Calculated properties

Formula, Symmetry, Case, Method, Remark, Result, experimental value
PtAgF4, Fmmm, "rhodium substitutional on platinum, 1 out of 4", DFT (r2SCAN), doubtful: it includes the strain energy of another functional's geometry, ΔE_sub -1.2 eV, -
Sc4Ir2Rh, R-3m, -, DFT-LDA, -, average DOS within approximately ±0.2 eV of the Fermi level 0.555 states/eV per atom, -
CaPt4Si2, P42/mnm, "hafnium substitutional on calcium, 1 out of 4", MACE-MPA-0 (machine-learned potential), -, ΔE_sub 0.5 eV, -
InGa3Al2P6, C2, "(100) surface, 17.6 Å film", hybrid DFT (HSE06), -, calculated min. direct gap 1.778 eV, -
TaNbSi, -, "(110) film, about 9 Å thick ({112} on the underlying tetragonal axes)", AM05, -, work function 3.7 eV, -
CaY2Cu6, P6/mmm, -, PET-MAD-S 1.6 (machine-learned potential), -, lowest optical-branch frequency at the BZ center (negative for an imaginary mode) 97.52 cm-1, -
hafnon (HfSiO4), -, "silver substitutional on silicon, 1 out of 6", hybrid DFT (HSE06), -, calculated max. energy gap near E_F 3.694 eV; calculated HOMO-LUMO gap 2.055 eV; net magnetic moment of the simulation cell (spin only) 1 μ_B; maximum site-projected spin moment 0.369 μ_B, undoped HfSiO4 (amorphous): band gap = 6.0 eV
MgCd2Zn5O8, Pm, "neutral zinc-site vacancy (site 3 of 5), 32 atoms per supercell, pure elements as reference", DFT (r2SCAN), -, E_f 6.4 eV, -